r2SCAN run on Bi2Cu5B4O14 (111) (P-1), top layer O, then Bi, from the bulk band edges finished: EA = 3.9 eV
r2SCAN run on LaSi3N5 (P212121), (010) surface, ending in La over N, Si and N, from the bulk band edges finished: EA = 0.1 eV
HSE06 run on SrO2 (110) (I4/mmm), top layer SrO2, then SrO2, from the bulk band edges finished: EA = -0.2 eV
HSE06 run on CsWCl6 (C2/c), (111) surface, ending in Cl over Cl, Cl, Cl and Cs, from the bulk band edges finished: EA = 5.2 eV